We ran r2SCAN+rVV10 with HSE06 band edges on the Ga self-interstitial in AlGa$_7$Sb$_8$ (space group F$\bar{4}$3m, #216) (Δμ at the growth limit of lowest defect ΔH$_f$) (remark: further charges may be stable) and found that its defect formation energy at mid-gap is 1.67 eV.
We ran r2SCAN on Cd$_4$OS$_3$(0 1 0) surface (space group Pmn2$_1$, #31) (Cd termination above S) and found that its mean tensile surface stress (τ$_{11}$ + τ$_{22}$)/2 is -0.7 N/m.
We ran r2SCAN on CuNi$_2$Ti(0 0 1) surface (space group Pmmn, #59) (2 Ni termination above Cu) and found that its mean tensile surface stress (τ$_{11}$ + τ$_{22}$)/2 is 1.5 N/m.
We ran r2SCAN on the (110) surface of MgZn3O4 (space group Pmn21) (ending in ZnO over ZnO, ZnO and MgO) and found that its change in distance of the outermost O atoms from the slab midplane on relaxation is 0.00 Å and its change in distance of the outermost Zn atoms from the slab midplane on relaxation is -0.24 Å.
We ran r2SCAN+rVV10 on Cd$_2$Sb$_2$Sr(10$\bar{1}$1) surface (space group P$\bar{3}$m1, #164) (Cd termination above Sb, from the bulk band edges) and found that its IP is 3.88 eV.
We ran HSE06 on a beryllium divacancy in bromellite (beryllium monoxide) (remark: v_Be–v_Be can rearrange into a lower defect) and found that its binding energy E$_b$ (positive = bound) for (Vac$_{Be}$-Vac$_{Be}$)$^{0}$ formed from Vac$_{Be}^{0}$ + Vac$_{Be}^{0}$ is 0.77 eV, its binding energy E$_b$ (positive = bound) for (Vac$_{Be}$-Vac$_{Be}$)$^{-1}$ formed from Vac$_{Be}^{-1}$ + Vac$_{Be}^{0}$ is 0.72 eV and its binding energy E$_b$ (positive = bound) for (Vac$_{Be}$-Vac$_{Be}$)$^{-2}$ formed from Vac$_{Be}^{-1}$ + Vac$_{Be}^{-1}$ is 0.08 eV.
When B$_{12}$BrCs$_3$H$_{12}$(01$\bar{1}$2) surface (space group R$\bar{3}$m, #166) (a half-occupied layer of Cs termination above 2 H) is calculated with r2SCAN, the surface formation energy is 0.18 J m-2.
We ran r2SCAN on a pair made of P-site O and P-site S in zinc-blende gallium monophosphide (space group F$\bar{4}$3m, #216) (remark: the host may rearrange around O_P–S_P(0)) and found that its metastable charge-state transition level (0/+1) referenced to the VBM is 0.32 eV.
We ran r2SCAN with HSE06 band edges on a Ca vacancy defect in tilasite (AsCaFMgO$_4$) and found that its full width at half maximum of the emission band at 300 K for electron capture at charge -1 is 0.80 eV.
We ran r2SCAN on Ga$_2$IrSc$_3$(1 0 1) surface (space group P4/mmm, #123) (ScGa termination above ScIr) and found that its E$_{vac}$ − E$_F$ is 3.27 eV.
When BO$_3$PSr$_3$(10$\bar{1}$1) surface (space group P6$_3$/mmc, #194) (a half-occupied layer of P termination above Sr, from the bulk band edges) is calculated with HSE06, the IP is 3.26 eV.
When KO$_2$Y(0001) surface (space group R$\bar{3}$m, #166) (a half-occupied layer of K termination above O, from the bulk band edges) is calculated with HSE06 (remark: The ionisation energy lies outside the usual range, so it may be wrong), the IP is 2.20 eV.